Computed values

hybrid DFT (HSE06) predicts that a (101) film of Fe6Co2N (about 8 Å thick (on the ordered crystal's own axes), with Cu for the outermost Co) has a net magnetic moment of 2.23 μB/atom.
AM05 gives the (110) face of HfCrRuAl (F-43m, no. 216) (6.6 Å slab) a net magnetic moment of 0.77 μB/atom.
hybrid DFT (HSE06) gives the (10-10) face of Sc2TiZn6 (P6/mmm, no. 191) (6.4 Å slab) a net magnetic moment of 0.40 μB/atom.
DFT (r2SCAN) gives a (010) film of LaRu2B2 (~9 Å thick, outermost La replaced by Ce) a net magnetic moment of 0.13 μB/atom.
DFT (r2SCAN) gives Fe2TlSe2 (I4/mmm, no. 139) (remark: doubtful: it relaxed to a cell whose proportions differ from the given one's by over 8%) a net magnetic moment of 1.40 μB/atom.
DFT-LDA gives the (100) surface of Mo2CoNi (I4/mmm) (7.4 Å film) a net magnetic moment of 0.06 μB/atom.
DFT (PBEsol) predicts that the (010) surface of CoPd3Ni3 (Imm2) (8.9 Å film) has a net magnetic moment of 0.73 μB/atom.
hybrid DFT (HSE06) gives the (11-20) face of Co2NiCu3 (P3m1, no. 156) (4.9 Å slab) a net magnetic moment of 0.84 μB/atom.
DFT (PBEsol) gives the (101) face of Hf5MnSb2 (I4/mcm, no. 140) (4.9 Å slab) a net magnetic moment of 0.00 μB/atom.
DFT (PBEsol) predicts that the (110) face of MnFe2PtNi2 (P4mm, no. 99) (7.4 Å slab) (remark: not the ground state) has a net magnetic moment of 1.84 μB/atom.
AK13 gives Nb2VO6 (C2/m, no. 12) a net magnetic moment of 0.33 μB/atom.
hybrid DFT (HSE06) gives the (001) face of NiCu (I41/amd, no. 141) (8.7 Å slab) a net magnetic moment of 0.41 μB/atom.
PBEsol+SOC predicts that IrCo (P-6m2, no. 187) has a net magnetic moment of 0.93 μB/atom.
DFT (r2SCAN) gives Mn3Ga2Al (Cmmm, no. 65) a net magnetic moment of 1.40 μB/atom.
DFT (PBEsol) predicts that the (001) face of CoPt2 (Cmcm, no. 63) (7.6 Å slab) has a net magnetic moment of 0.90 μB/atom.
DFT (PBEsol) predicts that Mn4Co8Al2SnSi (C2/m, no. 12) has a net magnetic moment of 1.13 μB/atom.
hybrid DFT (HSE06) predicts that a (010) film of CoPt3Ni3 (thickness: approx. 7 Å, indexing: ordered cell, substitution: Ru for outermost Pt) has a net magnetic moment of 1.03 μB/atom.
DFT (r2SCAN) gives the (110) face of TiMn2Al (Fm-3m, no. 225) (10.4 Å slab) (remark: doubtful) a net magnetic moment of 1.13 μB/atom.
HISS predicts that the (110) face of RhCo4Ga5 (P4/mmm, no. 123) (6.1 Å slab) (remark: doubtful) has a net magnetic moment of 0.68 μB/atom.
MS-PBEl predicts that the (010) face of Ni5Si (Pmmn, no. 59) (10.9 Å slab) has a net magnetic moment of 0.35 μB/atom.
DFT (r2SCAN) gives a (001) film of MnBiSe2Br (thickness: approx. 13 Å) (remark: not the ground state) a net magnetic moment of 1.00 μB/atom.
HSEsol predicts that the (010) surface of La2ScTiO6 (P21/c) (11.3 Å film) has a net magnetic moment of 0.10 μB/atom.
DFT-LDA gives the (10-10) face of Fe2Co3Ga (P-3m1, no. 164) (6.9 Å slab) a net magnetic moment of 1.58 μB/atom.
optB88-vdW predicts that the (0001) face of FeCo4 (R-3m, no. 166) (12.0 Å slab) has a net magnetic moment of 1.90 μB/atom.
DFT-LDA gives a sheet of VSe2 (Cmce, no. 64) (1 monolayer) a net magnetic moment of 0.32 μB/atom.
hybrid DFT (HSE06) predicts that Sc2MnFeCGe2 (Cm, no. 8) has a net magnetic moment of 0.67 μB/atom.
DFT-LDA predicts that CoNi2Cu2Al5 (P4mm) has a net magnetic moment of 0.03 μB/atom.
PBEsol+SOC predicts that Rb2RuCl4Br2 (I4/mmm, no. 139) has a net magnetic moment of 0.22 μB/atom.
DFT-LDA gives MgMoF6 (C2/m, no. 12) a net magnetic moment of 0.25 μB/atom.
HSEsol predicts that the (100) face of Sr2Fe2OSe2F2 (I4/mmm, no. 139) (6.0 Å slab) (remark: doubtful: the result may owe much to the strain of another method's geometry) has a net magnetic moment of 0.82 μB/atom.
DFT (PBEsol) gives the (111) face of Mn3Ir (Pm-3m, no. 221) (6.2 Å slab) (remark: doubtful: the cells may be in different spin or electronic states, so their differences needn't come from the stated change) a net magnetic moment of 0.51 μB/atom.
vdW-DF-C09 predicts that Mg2TiAu3 (P4/mmm, no. 123) has a net magnetic moment of 0.14 μB/atom.